Q: What does PBEsol on HSE06 geometries give for the hydrogen–vacancy complex (H_i–Va_Si) in zinc-blende Si0.5Ge0.5 (ordered alloy, charge state 0, S = 1/2, approximately Cs symmetry)?
A: The net spin magnetization summed over all Ge sites is 0.61 electrons, the net spin magnetization summed over all H sites is 0.03 electrons and the net spin magnetization summed over all Si sites is 0.36 electrons.